Calculated properties

At the MACE-MPA-0 (machine-learned potential) level, Hf3S3TeSe2 (space group P31m) (remark: doubtful: it includes the strain energy of another functional's geometry) shows an energy of mixing from HfSSe and HfSTe in the P3m1 structure of -8.424 meV/atom.